crystal	space group	case	theory	remark	result	lab value
Sc4Al3N7	C2/m	neutral Al vacancy (site 2 of 2), 42-atom cell	DFT-LDA	doubtful	net spin moment of the cell 0.184 μB; largest spin moment on one atom 0.031 μB	-
Ta6NbN7	Pm	-	r2SCAN meta-GGA	-	lattice constant a 5.091 Å; lattice constant b 2.883 Å; lattice constant c 10.60 Å	-
Sc5Pt4Zn	P4/mmm	Pd substituting for Pt (next to 5 Pt, 8 Sc and 1 Zn), 1 in 16	r2SCAN meta-GGA	-	lattice constant a 3.352 Å; lattice constant c 15.87 Å; mean distance from the doped site to its 14 nearest neighbours 3.040 Å; change in volume per atom 0.055 %	-
CaPdBi	-	(100) surface slab, about 11 Å thick (on the ordered crystal's own axes), with Sb for the outermost Bi	DFT-LDA	-	density of states within about 0.2 eV of the Fermi level 0.403 states/eV per atom	-
RbIF	-	(101) surface slab, about 8 Å thick (on the ordered crystal's own axes), with Cs for the outermost Rb	HSE06 hybrid DFT	-	theoretical smallest direct gap 2.728 eV	-
BaCuZn2	R3m	-	DFT (PBEsol)	-	formation energy -0.15 eV per atom	-
YPdAs	P31m, #157	$\mathrm{v_{As}}^{0}$ (next to 3 Pd and 6 Y), 27-atom cell	mBEEF	doubtful: the moment doesn't fit the electron count, so bands are partly filled on this k-mesh	net spin moment of the cell 0.533 μB; largest spin moment on one atom 0.039 μB	-
tetragonal SrTiO3	I4/mcm	Bi substituting for Sr, 1 in 8	BEEF-vdW	doubtful	net spin moment of the cell 0.321 μB; largest spin moment on one atom 0.041 μB	-
Mg$_2$Zn$_3$S$_5$	I$\bar{4}$m2, #119	(100)-oriented surface, 7.7 Å film	HSE06 hybrid DFT	-	theoretical smallest direct gap 3.838 eV	-
TaCuAg2Te4	No. 111	-	DFT-LDA	-	formation energy -0.18 eV per atom	-
K$_5$F$_4$Cl	R$\bar{3}$m, #166	$\mathrm{v_{K}}^{0}$ (site 2 of 3), 40-atom cell, from the pure elements	HSE06 hybrid DFT	doubtful: it includes the strain energy of another functional's geometry	formation energy 5.57 eV	-
CdGa$_4$Bi$_4$S	R3m, #160	-	r2SCAN+D4	-	volume 30.3 Å³ per atom	-
HgGe$_2$S$_2$	R$\bar{3}$m, #166	-	r2SCAN meta-GGA	-	hole mass (harmonic mean over directions) 0.448 m_e	-
Ca$_2$Rh$_3$P	R$\bar{3}$m, #166	$\mathrm{Ni_{Rh}}$, 1 in 12	DFT (PBEsol)	-	density of states within about 0.4 eV of the Fermi level 0.496 states/eV per atom	-
CuGaO2	Pna21	S substituting for O (site 2 of 2), 1 in 16	r2SCAN+rVV10	doubtful: it includes the strain energy of another functional's geometry	substitution energy 1.72 eV	-
CdGa$_6$N$_2$P$_5$	Imm2, #44	close pair	optPBE-vdW	doubtful: the moment doesn't fit the electron count, so bands are partly filled on this k-mesh	net spin moment of the cell 0.500 μB; largest spin moment on one atom 0.071 μB	-
SrPt$_2$CuGa	I$\bar{4}$m2, #119	$\mathrm{Cd_{Cu}}$, 1 in 5	rev-vdW-DF2	-	density of states within about 0.4 eV of the Fermi level 0.435 states/eV per atom	-
Co$_3$Si	I4/mcm, #140	(101)-oriented surface, 6.0 Å film	HSE06 hybrid DFT	-	theoretical band gap 0.00 eV	bulk Co3Si (phase not stated): band gap = 0 eV (metallic, no gap)
Sc$_5$SbTe$_4$	I4/m, #87	(001)-oriented surface, 8.7 Å film	r2SCAN meta-GGA	-	work function 3.24 eV	-
CuHgF$_5$	C2/m, #12	$\mathrm{Zn_{Cu}}$, 1 in 4	DFT (PBEsol)	-	substitution energy -1.80 eV	-
BaSrNCl	R3m, #160	(11$\bar{2}$0)-oriented surface, 15.7 Å film	HSE06 hybrid DFT	-	theoretical band gap 1.74 eV	-
PtRuZr2Ge2	No. 26	-	MS-PBEl	doubtful: it includes the strain energy of another functional's geometry	formation energy -0.97 eV per atom	-
In$_4$GaAsSb$_4$	Imm2, #44	(010)-oriented surface, 9.0 Å film	HSE06 hybrid DFT	-	electron affinity 3.82 eV	-
Au$_3$Cu$_2$	I4/mmm, #139	-	DFT (PBEsol)	without LO-TO splitting	highest zone-center phonon 202 cm⁻¹	-
Ru$_4$FeIr$_4$	I4/mmm, #139	(101)-oriented surface, 13.6 Å film	DFT (PBEsol)	-	work function 5.04 eV	-
CoPt$_2$	I4/mmm, #139	(110)-oriented surface, 5.7 Å film	DFT (PBEsol)	-	work function 5.40 eV	-
TiPd4	I4/m	-	r2SCAN meta-GGA	-	lattice constant a 6.226 Å; lattice constant c 3.846 Å; density 10.55 g/cm³; mean distance to the nearest neighbour 2.737 Å; shortest distance between two atoms 2.737 Å	-
Ta$_4$CoSi	I422, #97	(100)-oriented surface, 12.2 Å film	HSE06 hybrid DFT	-	density of states within about 0.2 eV of the Fermi level 0.504 states/eV per atom	-
YSc$_3$Al$_2$N$_6$	C2/m, #12	$\mathrm{v_{N}}^{0}$ (next to 3 Al, 2 Sc and 1 Y), 36-atom cell, from the pure elements	DFT (PBEsol)	-	formation energy 3.24 eV	-
LaYPdCu	F$\bar{4}$3m, #216	-	optPBE-vdW	doubtful	mean Fermi velocity 3.759 10⁵ m/s	-
CaMgMo2O8	P2	-	DFT (PBEsol)	-	energy of mixing from MgMoO4 and CaMoO4 in the P2/c structure 28.46 meV/atom	-
Au4Cu4Sn	I4/m	(001) surface, 8.7 Å film	vdW-DF2	doubtful	density of states within about 0.2 eV of the Fermi level 0.358 states/eV per atom	-